Calculated properties

HgMnSSe (space group Cm), biaxial ε∥ = +3%, (001) plane; PET-OMat-S (machine-learned potential) (remark: doubtful); total energy per atom referenced to zero strain: 11.17 meV per atom; mean in-plane stress σ∥ (positive = tensile): 2.279 GPa
Si4GeC3 (space group P-43m), biaxial ε∥ = -1%, (001) plane; PET-MAD-S 1.6 (machine-learned potential); total energy per atom referenced to zero strain: 2.685 meV per atom; mean in-plane stress σ∥ (positive = tensile): -3.422 GPa
CsRbCu2Hf2N4 (space group I-42m), +1% biaxial strain in the (001) plane; optB88-vdW; total energy per atom referenced to zero strain: 2.547 meV per atom; mean in-plane stress σ∥ (positive = tensile): 2.108 GPa
Hf2ZrNbO8 (hafnium zirconium niobium oxide) (space group Pmm2), biaxial ε∥ = +2.4%, (010) plane; DFT-PBE; total energy per atom referenced to zero strain: 9.212 meV per atom; mean in-plane stress σ∥ (positive = tensile): 5.101 GPa
AlBN2 (space group Cm), biaxial ε∥ = -1%, (001) plane; DFT-PBE; total energy per atom referenced to zero strain: 3.085 meV per atom; mean in-plane stress σ∥ (positive = tensile): -5.471 GPa
wurtzite gallium antimonide, biaxial ε∥ = -1%, (10-10) plane; DFT-PBEsol; total energy per atom referenced to zero strain: 2.009 meV per atom; mean in-plane stress σ∥ (positive = tensile): -1.070 GPa
PdCrO2 (palladium chromium oxide) (space group C2/m), biaxial ε∥ = -0.75%, (010) plane; MACE-MPA-0 (machine-learned potential); total energy per atom referenced to zero strain: 1.271 meV per atom; mean in-plane stress σ∥ (positive = tensile): -2.285 GPa
K3W4O12 (potassium tungsten oxide) (space group Im-3m), +2% [001] uniaxial strain; PET-MAD-S 1.6 (machine-learned potential); total energy per atom referenced to zero strain: 5.542 meV per atom; uniaxial stress (+ tensile, − compressive): 6.981 GPa
cadmium telluride, +1% uniaxial deformation along [001], cell otherwise fixed; SCAN; total energy per atom referenced to zero strain: 0.833 meV per atom; uniaxial stress (+ tensile, − compressive): 0.521 GPa
HfZrSe4 (space group I-4m2), +3% uniaxial strain along [001]; DFT-PBE; total energy per atom referenced to zero strain: 1.811 meV per atom; uniaxial stress (+ tensile, − compressive): 0.711 GPa
ordered Cs0.5Rb0.5I4 (space group Pc), +2% (001) biaxial strain, out-of-plane dimension fixed; PET-MAD-S 1.6 (machine-learned potential); total energy per atom referenced to zero strain: 2.173 meV per atom; mean in-plane stress σ∥ (positive = tensile): 0.335 GPa
wurtzite magnesium telluride, biaxial ε∥ = -4.5%, (0001) plane; DFT (LDA); total energy per atom referenced to zero strain: 27.63 meV per atom; mean in-plane stress σ∥ (positive = tensile): -3.102 GPa
LaYAl2O6 (lanthanum yttrium aluminum oxide) (space group R32), biaxial ε∥ = -2.4%, (0001) plane; DFT-PBEsol; total energy per atom referenced to zero strain: 18.97 meV per atom; mean in-plane stress σ∥ (positive = tensile): -12.20 GPa
ordered MoS0.75SeTe0.25 (space group Cm), +0.8% [010] uniaxial strain; PET-MAD-S 1.6+D3(BJ) (machine-learned potential); total energy per atom referenced to zero strain: 0.689 meV per atom; uniaxial stress (+ tensile, − compressive): 1.321 GPa
ordered Sn0.125Si0.875C (space group P3m1), biaxial ε∥ = -1.2%, (0001) plane; PET-MAD-S 1.6 (machine-learned potential); total energy per atom referenced to zero strain: 5.139 meV per atom; mean in-plane stress σ∥ (positive = tensile): -6.338 GPa
zinc-blende ZnS, biaxial ε∥ = +1%, (111) plane; PET-OMat-S (machine-learned potential); total energy per atom referenced to zero strain: 1.875 meV per atom; mean in-plane stress σ∥ (positive = tensile): 1.452 GPa
GeSi5 (space group Pm), +2.4% shear strain between [010] and [001]; GFN1-xTB (tight binding); total energy per atom referenced to zero strain: 1.606 meV per atom; shear stress τ: 0.955 GPa
La2CuAl intermetallic (space group P4/mmm), -1% [001] uniaxial strain; PET-OMAD-S (machine-learned potential) (remark: doubtful: it relaxed to a cell whose proportions differ from the given one's by over 8%); total energy per atom referenced to zero strain: 0.185 meV per atom; uniaxial stress (+ tensile, − compressive): -0.270 GPa
InGaScAlO6 (space group Cm), biaxial ε∥ = -1.5%, (001) plane; MACE-MPA-0 (machine-learned potential); total energy per atom referenced to zero strain: 5.020 meV per atom; mean in-plane stress σ∥ (positive = tensile): -4.475 GPa
cubic strontium titanate (space group Pm-3m), +1.5% (001) biaxial strain, out-of-plane dimension fixed; DFT-PBEsol; total energy per atom referenced to zero strain: 6.681 meV per atom; mean in-plane stress σ∥ (positive = tensile): 6.186 GPa
MgZnO2 (space group R-3m), +0.75% biaxial strain in the (0001) plane; SevenNet-l3i5 (machine-learned potential); total energy per atom referenced to zero strain: 1.071 meV per atom; mean in-plane stress σ∥ (positive = tensile): 2.294 GPa
NaLiSe (space group F-43m), -0.75% biaxial strain in the (001) plane; PET-OMAD-S+D3(BJ) (machine-learned potential); total energy per atom referenced to zero strain: 0.463 meV per atom; mean in-plane stress σ∥ (positive = tensile): -0.484 GPa
WMo3N2 (space group Imm2), +3% biaxial strain in the (001) plane; PET-OMat-S (machine-learned potential); total energy per atom referenced to zero strain: 30.26 meV per atom; mean in-plane stress σ∥ (positive = tensile): 10.75 GPa
In2SbAsSeTe5 (space group Pm), +2% biaxial strain in the (001) plane, other dimensions held; PBE+D3(BJ); total energy per atom referenced to zero strain: 7.176 meV per atom; mean in-plane stress σ∥ (positive = tensile): 1.935 GPa